Computed values

elementary step CO$_2$* → CO* + O* on O-covered Rh(211) with 15.0 preadsorbed O atoms per nm², 1.07 nm² cell | harmonic transition-state theory on rev-vdW-DF2 (remark: this method missed its lab check on clean surfaces' barriers; the barrier may be too high, as the path starts above the reactants' lowest state; the layer rearranges into a higher form than its reference, and a lower one may exist; the search may have missed a lower arrangement of the layer) | decadic logarithm of the reactive sticking coefficient at 300 °C in the absence of blocking by the layer: -23.3
Al(CH$_3$)I$_2$(ads) → Al(CH$_3$)I(ads) + I(ads) on the Mo(110) surface | harmonic transition-state theory on rev-vdW-DF2 (remark: this method missed its lab check on barriers; the path may not begin at the reactant's pose) | log10 of the reactive sticking probability at 300 °C: 0.0
reaction Ru(cymene)(chd)* → Ru(cyclo[C(CH(CH3)2)CHCHC(CH2)CHCH])(chd)* + H* on Ru(0001) precovered with 3.8 NH per nm², 1.59 nm² cell, chd: 1,3-cyclohexadiene, cymene: p-cymene | harmonic transition-state theory on RPBE//rev-vdW-DF2 (remark: any barrier to entering the layer is left out; may be too fast, as any rise to the separated fragments isn't counted) | decadic logarithm of the reactive sticking coefficient at 300 °C in the absence of blocking by the layer: -25.1
the reaction Si2H6* → SiH3SiH2* + H* on Ru/Si-terminated CsCl-type RuSi(110) | harmonic transition-state theory on r2SCAN+rVV10//rev-vdW-DF2 (remark: the same calculation in rev-vdW-DF2 missed its lab check on barriers; it probably has a faster way to split) | log10 of the reactive sticking probability at 300 °C: 0.0
reaction AlH(CH3)2* → AlH(CH3)* + CH3* on Al/Ni-terminated NiAl(110) precovered with 8.5 CO per nm², 0.94 nm² cell | harmonic transition-state theory on r2SCAN+rVV10//rev-vdW-DF2 (remark: the same calculation in rev-vdW-DF2 missed its lab check on clean surfaces' barriers; any barrier to entering the layer is left out) | decadic logarithm of the reactive sticking coefficient at 300 °C in the absence of blocking by the layer: -2.9
SiH$_2$Cl$_2$* dissociation to SiHCl$_2$* + H* on the Ti$_5$Si$_3$(0001) surface exposing both Si and Ti | harmonic transition-state theory on optB88-vdW//rev-vdW-DF2 (remark: the same calculation in rev-vdW-DF2 missed its lab check on barriers; the saddle has no imaginary mode on a rigid slab; the program warned about an electronic state; it probably has a faster way to split) | log10 of the reactive sticking probability at 300 °C: 0.0
reaction RuO4* → RuO3* + O* on Al-terminated RuAl(100) precovered with 6.5 CH3 per nm², 1.07 nm² cell | harmonic transition-state theory on r2SCAN+rVV10//rev-vdW-DF2 (remark: the same calculation in rev-vdW-DF2 missed its lab check on clean surfaces' barriers; the barrier may be too high, as the path starts above the reactants' lowest state; the saddle has no imaginary mode on a rigid slab; the layer rearranges into a higher form than its reference, and a lower one may exist; may be too fast, as any rise to the separated fragments isn't counted) | decadic logarithm of the reactive sticking coefficient at 300 °C in the absence of blocking by the layer: 0.0
reaction Cu(hfac)(vtms)* → Cu(vtms)* + hfac* on Al-terminated θ-CuAl2(001) precovered with 5.5 CH3 per nm², 1.83 nm² cell, hfac: hexafluoroacetylacetonate, vtms: vinyltrimethylsilane, SiC5H12 | harmonic transition-state theory on r2SCAN+rVV10//rev-vdW-DF2 (remark: the same calculation in rev-vdW-DF2 missed its lab check on clean surfaces' barriers; the surface itself rearranges; the layer rearranges into a higher form than its reference, and a lower one may exist; may be too fast, as any rise to the separated fragments isn't counted) | decadic logarithm of the reactive sticking coefficient at 300 °C in the absence of blocking by the layer: 0.0
reaction chd* → cyclo[CH2CHCHCHCHCH]* + H* on Ir(111) precovered with 11.6 F per nm², 1.03 nm² cell, chd: 1,3-cyclohexadiene | harmonic transition-state theory on RPBE//rev-vdW-DF2 (remark: any barrier to entering the layer is left out; may be too fast, as any rise to the separated fragments isn't counted) | decadic logarithm of the reactive sticking coefficient at 300 °C in the absence of blocking by the layer: -5.5
the reaction AlFI2* → AlI2* + F* on Al/Rh-terminated RhAl(110) | harmonic transition-state theory on rev-vdW-DF2 (remark: this method missed its lab check on barriers; only an estimate, as no saddle converged) | log10 of the reactive sticking probability at 300 °C: 0.0
Si$_2$H$_6$* ⟶ SiH$_3$SiH$_2$* + H* at the Si-terminated (011) facet of IrSi (lattice constants b < a < c) | harmonic transition-state theory on RPBE//rev-vdW-DF2 (remark: it probably has a faster way to split) | log10 of the reactive sticking probability at 300 °C: -9.6
surface reaction CH$_3$OH(a) → CH$_3$(a) + OH(a) on (Sc,Si)-terminated ScSi(010) in the c < a < b axis convention | harmonic transition-state theory on rev-vdW-DF2 (remark: this method missed its lab check on barriers) | log10 of the reactive sticking probability at 300 °C: -1.8